Simulation summary

r2SCAN+rVV10 run on NaYZn2S4(01-14) (space group P-3m1, trigonal) finished: surface energy per unit area = 0.63 J/m2
r2SCAN+U ΔSCF, scaled to measurement run on BaLuGaO2S2 (space group Pnma, orthorhombic) finished: estimated E_abs (Ce³⁺, lowest 4f→5d) = 2.16 eV
r²SCAN run on Li2BiSbO6 (space group P2/c) finished: shear modulus of elasticity = 55 GPa, elastic modulus (E) = 140 GPa
DD-r2SCANH run on P3N3F6 (space group Pnma, orthorhombic) finished: bandgap difference (lowest direct − fundamental, DD-r2SCANH) = 0.00 eV
r²SCAN run on Ag8ZnAl7O16 (space group R-3m) finished: heat of formation = -2.00 eV atom⁻¹
r2SCAN+rVV10 run on Bi2In2Se5 (space group P-3m1), (0001) surface finished: surface energy per unit area = 0.15 J/m2
r2SCAN+rVV10 run on Zn15GeTe16(110) (space group I-43m, cubic) finished: surface energy per unit area = 0.36 J/m2
r²SCAN run on Mg4HgS5 (space group R3m) (remark: no self-trapped carrier was found) finished: self-trapping energy for holes = 0.00 eV
r2SCANh run on MgMnFeH6 (space group F-43m) finished: heat of formation = -0.21 eV atom⁻¹
PBEsol run on Cs2RbCuWTeS4 (space group P21/m, monoclinic) finished: heat of formation = -0.84 eV atom⁻¹
HSE06 run on CsLiAl4Sb2Te4 (space group C2) finished: calculated bandgap energy = 1.90 eV
r2SCAN+U run on VWO5 (space group P-1, triclinic) (remark: the magnetic order is undecided) finished: magnetic moment = 0.14 μB per atom
r²SCAN run on Sc4NbC4 (space group C2/m, monoclinic) (remark: the magnetic order is undecided) finished: maximum local moment m_max = 0.06 μ_B, saturation magnetic polarisation Js = 0.09 T, magnitude of the spin polarization at the Fermi level = 36 %
r²SCAN run on BaCuGe (space group P63/mmc, hexagonal) finished: crystal density = 5.83 g/cm^3, decomposition energy (negative if stable) = 70 meV/atom, crystal binding energy relative to isolated atoms = 3.68 eV atom⁻¹, DOS at the Fermi level = 0.69 per eV per atom
r²SCAN run on Ir8B8I (space group C2/m, monoclinic) finished: magnetic moment = 0.00 μB per atom
r²SCAN run on Ti9Ni7Ge8 (space group Pm) (remark: the magnetic order is undecided) finished: maximum local moment m_max = 0.19 μ_B, saturation magnetic polarisation Js = 0.00 T, magnitude of the spin polarization at the Fermi level = 0.00 %, energy advantage of parallel spin alignment over the best alternative arrangement = -2 meV per magnetic atom
G₀W₀@r2SCAN, before the exciton run on Sn12Ge11TeO48 (space group P2/m) finished: calculated Eg (G0W0, no excitonic correction) = 1.56 eV
r²SCAN run on Rb2Rh4SiAs3 (space group P4mm, tetragonal) finished: volume per atom = 22.7 Å^3/atom
r2SCAN+rVV10 run on Lu2Sc2C3 (space group I213) finished: bulk modulus B0 = 102 GPa
r²SCAN run on RbHf2NbN4 (space group P63mc) finished: magnetic moment = 0.00 μB per atom
PBEsol run on LiMgCuAl (space group F-43m, cubic) finished: bulk modulus B0 = 70 GPa
r²SCAN run on Tl2Ba3O6(101) (space group I4/mmm, tetragonal) finished: vacuum work function = 4.16 eV
HSE06 run on CsLi17Nb18O36 (space group P-3m1, trigonal) finished: calculated smallest valence-to-conduction band separation at the same k-point = 1.26 eV
an optimally tuned hybrid with spin-orbit coupling run on Hg2Cd3SeS4 (space group I-4m2, tetragonal) finished: calculated bandgap energy = 1.36 eV
r²SCAN run on Zr2CO (space group I41/amd, tetragonal) finished: crystal density = 6.92 g/cm^3, crystal binding energy relative to isolated atoms = 7.39 eV atom⁻¹, DOS at the Fermi level = 0.31 per eV per atom
r²SCAN run on CsTa3Se6 (space group P-62m, hexagonal) finished: heat of formation = -1.11 eV atom⁻¹
r²SCAN run on AgCdVO4 (space group Pnma, orthorhombic), elements: metals finished: lowest E_f (antisite pair) = 0.62 eV
r²SCAN run on B20 PtAl, H interstitial defect finished: binding energy of a single interstitial H atom = -1.21 eV, ΔV_rel(H_i) = 4.2 Å3, change in total magnetic moment of the cell on adding one H atom = 0.00 μ_B
r²SCAN run on CuAlSn2As4 (space group I-42m, tetragonal) finished: calculated smallest valence-to-conduction band separation at the same k-point = 0.06 eV
r²SCAN run on K5Tl(CN2)3(101) (space group P1, triclinic) finished: surface energy per unit area = 0.23 J/m2
r²SCAN run on RuTeSe(201) (space group P213, cubic) finished: surface energy per unit area = 1.23 J/m2
rev-vdW-DF2 run on Bi2Se2S (space group R-3m) finished: magnetic moment = 0.00 μB per atom